Computed values

According to rev-vdW-DF2, the band of the Si-O stretch of OH bonded to Si (mixed with the motion of the slab's own bonds; 3 modes per cell) on a-SiO<sub>2</sub> with 4.1 surface OH sites per nm² (supercell cross-section 1.5 nm²) (remark: not checked against measurements; one small patch, and a learned potential made the glass) has an IR intensity per cell from the dynamic dipole normal to the surface of 50 km/mol.

At the DFT (PBEsol) level, the band of the Ge-H stretch of GeH2 bonded to two Si (the higher in wavenumber of 2 such; one mode per cell) at the reacting site before the step Cl* + H* → HCl(g) (with both atoms from the first of two neighbouring top atoms that aren't dimerised (SiH-Cl and GeH-H); each site atom also has an outer H) on Si(001)-2×1 with all other surface sites capped by H (supercell cross-section 2.4 nm²) (remark: not checked against measurements) shows an IR intensity per cell from the dynamic dipole normal to the surface of 2.8 km/mol.